Calculated properties

| compound | space group | case | theory | remark | result |
|---|---|---|---|---|---|
| CuPt-ordered Ga2AsSb | R3m | - | DFT (PBE) | doubtful | density of states within about 0.2 eV of the Fermi energy 0.023 states/eV per atom |
| Hf3CN2 | I4/mmm | - | DFT (PBE) | - | density of states within about 0.2 eV of the Fermi energy 0.245 states/eV per atom; G_VRH 180.1 GPa; VRH-averaged elastic modulus E 436.7 GPa; elastic stiffness c11 490.3 GPa; elastic stiffness c12 172.5 GPa; elastic stiffness c13 108.8 GPa |
| MnSi2 | I4/mcm | - | PW91 | - | density of states within about 0.2 eV of the Fermi energy 0.627 states/eV per atom |
| MgHg2 | - | (001)-oriented film, film thickness ~14 Å, plane indexed on the ordered lattice, Cd replacing the outermost Hg atoms | r2SCAN meta-GGA | - | density of states within about 0.2 eV of the Fermi energy 0.366 states/eV per atom |
| Pt2Al3 | P-3m1 | (10-10) facet, d_slab = 7.3 Å | DFT (PBEsol) | - | density of states within about 0.2 eV of the Fermi energy 0.265 states/eV per atom |
| Ag2Al3 | - | (001)-oriented film, film thickness ~10 Å, plane indexed on the ordered lattice, Sn replacing the outermost Al atoms | r2SCAN meta-GGA | - | density of states within about 0.2 eV of the Fermi energy 0.299 states/eV per atom |
| Ge2SiC | Pmn21 | (100) facet, d_slab = 9.3 Å | DFT-LDA | - | density of states within about 0.2 eV of the Fermi energy 0.263 states/eV per atom |
| BaSi2 (barium disilicide) | P6/mmm | (11-20) facet, d_slab = 12.3 Å | DFT-LDA | - | density of states within about 0.2 eV of the Fermi energy 0.369 states/eV per atom |
| TiGeSi | F222 | - | DFT (PBE) | - | density of states within about 0.2 eV of the Fermi energy 0.374 states/eV per atom |
| Mg2Zn | P-62m | (10-10) facet, d_slab = 9.3 Å | WC | - | density of states within about 0.2 eV of the Fermi energy 0.377 states/eV per atom |
| HfMoN2 | P-6m2 | (11-20) facet, d_slab = 3.6 Å | DFT (PBE) | - | density of states within about 0.2 eV of the Fermi energy 0.649 states/eV per atom |
| Hf3C2N | I4/mmm | (001) surface, 6.9 Å film | DFT (PBEsol) | - | density of states within about 0.2 eV of the Fermi energy 0.210 states/eV per atom |
| TaAsP | C2/m | (010) facet, d_slab = 10.0 Å | r2SCAN+rVV10 | - | density of states within about 0.2 eV of the Fermi energy 0.246 states/eV per atom |
| C54 titanium digermanide | Fddd | (001) facet, d_slab = 8.7 Å | r2SCAN meta-GGA | - | density of states within about 0.2 eV of the Fermi energy 0.824 states/eV per atom |
| Cu3Au-type Pt3Mn | - | (111) facet, d_slab = 4.5 Å | DFT (PBE) | - | density of states within about 0.2 eV of the Fermi energy 1.181 states/eV per atom; spin polarization near EF -3.00 %; largest local magnetic moment (spin contribution) 3.981 Bohr magnetons |
| Ta3GeSi5 | - | (001)-oriented film, t_film ≈ 13 Å, surface ∥ parent {0001}_hex, Sn replacing the outermost Si | DFT (PBE) | - | density of states within about 0.2 eV of the Fermi energy 0.628 states/eV per atom |
| Zr2AlN MAX phase | - | - | AM05 | - | density of states within about 0.2 eV of the Fermi energy 0.379 states/eV per atom |
| Pd2GaSb | - | (100) film, about 7 Å thick (on the ordered crystal's own axes), with Pb for the outermost Sb | DFT (PBE) | - | density of states within about 0.2 eV of the Fermi energy 0.449 states/eV per atom |
| CoNiSi4 | R-3m | - | DFT-LDA | - | density of states within about 0.2 eV of the Fermi energy 0.202 states/eV per atom |
| NbTaSi2 | Amm2 | (010) facet, d_slab = 4.9 Å | DFT (PBE) | - | density of states within about 0.2 eV of the Fermi energy 0.734 states/eV per atom |
| NbZrCN | P4/mmm | - | DFT-LDA | - | density of states within about 0.2 eV of the Fermi energy 0.361 states/eV per atom; mean carrier speed at the Fermi energy 7.793 10⁵ m/s |
| Ru2CoSn | Fm-3m | (110) facet, d_slab = 4.4 Å | DFT (PBE) | - | density of states within about 0.2 eV of the Fermi energy 1.568 states/eV per atom; spin polarization near EF -3.52 %; largest local magnetic moment (spin contribution) 1.668 Bohr magnetons |
| PbBi | - | (110) film, about 12 Å thick ({100} on the underlying cubic axes), with Zn for the outermost Pb | DFT (PBEsol) | doubtful | density of states within about 0.2 eV of the Fermi energy 0.586 states/eV per atom |
| Ru4Co3 | R-3m | (11-20) facet, d_slab = 5.2 Å | DFT (PBEsol) | - | density of states within about 0.2 eV of the Fermi energy 1.436 states/eV per atom; spin polarization near EF -8.97 %; largest local magnetic moment (spin contribution) 1.537 Bohr magnetons |